| Formula | Symmetry | Functional | Result |
|---|---|---|---|
| cubic CrBa₂SbO₆ | Fm3̄m, #225 | HSE06 | net spin moment 0.30 Bohr magnetons per atom |
| orthorhombic Si₂Ge₃ | Imma, #74 | PET-OMAD-S (machine-learned potential) | formation energy from the elements 0.01 eV/atom |